{"formula": "bare Ru(0001)", "case": "reaction Ru(tmm)(CO)3 → C7H5O3Ru* + H* (by C-H scission; Ru(tmm)(CO)3 = tricarbonyl(trimethylenemethane)ruthenium) at a full inhibitor layer of ethanol (bound by EtOH → C2H5O* + ½ H2; 5.7 per nm²), less one molecule per cell,, 1.57 nm² cell", "xc": "optB88-vdW//r2SCAN+rVV10", "remark": "not checked against measurements; the inhibitors move aside, over an unknown barrier", "transition-state energy relative to the separated reactants [eV]": 0.40, "reaction barrier from the adsorbed state [eV]": 0.93, "E_TS(inhibited) − E_TS(uninhibited), each at its best site [eV]": 3.13}